Computed values

crystal	symmetry	system	functional	remark	surface energy [J/m^2]	observed
FeCoNi	No. 107	(100) surface, t<sub>film</sub> = 3.7 Å	PET-OMat-S (machine-learned potential)	-	2.42	-
hafnium silicate (HfSiO<sub>4</sub>)	No. 65	(010) surface, t<sub>film</sub> = 13.0 Å	PET-OMAD-S (machine-learned potential)	-	1.29	-
BN	F-43m	(110) surface, 7.6 Å film	DFT-LDA	-	3.47	-
GaAl2P2As	Imm2	(010) surface, 9.8 Å film	r2SCAN+D3(BJ)	-	1.10	-
L10 NiFe	No. 123	(110) surface, t<sub>film</sub> = 8.7 Å	GGA-PBEsol	-	2.79	-
LiSbS<sub>2</sub>	No. 15	(001) surface, t<sub>film</sub> = 5.5 Å	GGA-PBEsol	doubtful	0.24	-
HfZrNbN3	P21/m	(100) surface, 16.7 Å film	GGA-PBE	-	2.37	-
AuCu I	-	(110) surface, t<sub>film</sub> = 10.3 Å	PET-OMAD-S (machine-learned potential)	-	1.42	-
AuCuIn<sub>2</sub>	No. 164	(10-10) surface, t<sub>film</sub> = 10.9 Å	PET-OMat-S (machine-learned potential)	-	0.55	-
MgZn<sub>4</sub>S<sub>5</sub>	No. 160	(11-20) surface, t<sub>film</sub> = 3.9 Å	GGA-PBE	-	0.33	-
RbYS<sub>2</sub>	No. 166	(11-20) surface, t<sub>film</sub> = 4.1 Å	MACE-MPA-0 (machine-learned potential)	-	0.42	-
titanium dioxide(B)	No. 12	(100) surface, t<sub>film</sub> = 11.8 Å	GGA-PBE	-	0.69	TiO2 (rutile, P42/mnm): mean surface energy 2.2 J/m² (anhydrous surface)
B33 ZrNi	-	(001) surface, t<sub>film</sub> = 4.1 Å	EAM (force field)	-	2.06	-
HZO (HfZrO<sub>4</sub>)	No. 7	(010) surface, t<sub>film</sub> = 5.0 Å	MACE-MPA-0 (machine-learned potential)	-	1.30	-
MgFeF4	Cmmm	(100) surface, 10.0 Å film	PET-OMat-S (machine-learned potential)	-	0.58	-
Cu3Sn	P63/mmc	(0001) surface, 6.5 Å film	GGA-PBEsol	doubtful: it includes the strain energy of another functional's geometry	1.24	-